Simulation summary

## Al epilayer grown at 0.5 monolayers/s on a −2%-strained Al(100) substrate held at 285 K
PBE barriers and bonds in kinetic Monte Carlo results
decimal logarithm of the island density per square centimetre: 13.01
seed-layer fraction not covered at 1 monolayers: 9.10 %